Computed values

Q: What does PBEsol on r2SCAN+rVV10 geometries give for a substrate-free HfO2 film 5 cation layers thick, cut parallel to the (211) plane of the antipolar Pbca crystal (indexed on a 10.0 × 5.2 × 5.0 Å cell, with 4 × (O replaced by NH) on each face per 89 Å² cell) (remark: not checked against measurements)?
A: The surface energy per unit area (mean of both faces, relative to the crystal and free NH3 and H2O at 0 K) is 1.98 J/m2, the E_rel w.r.t. bulk monoclinic P21/c, NH3(g) and H2O(g) at 0 K is 594.2 meV per cation, the energy of the uncleaved crystal above the bulk monoclinic phase (space group P21/c) is 42.3 meV per cation and the E_sub per O replaced by NH (referenced to the clean slab, NH3 consumed, H2O formed, negative if favored) is 0.947 eV.

Q: What does PBEsol on r2SCAN+rVV10 geometries give for a free-standing (001) film of 5 cation layers cut from antipolar orthorhombic (Pbca) Hf0.5Zr0.5O2 (indexed on a 10.0 × 5.2 × 5.1 Å cell, Hf and Zr in alternate planes, bare) (remark: not checked against measurements; it may have no barrier to the lower form; only metastable)?
A: The surface energy per unit area (mean of both faces) is 1.77 J/m2, the relative energy with the bulk monoclinic (P21/c) phase set to zero is 622.7 meV per cation and the absolute value of the vacuum-level discontinuity across the film is 0.00 eV.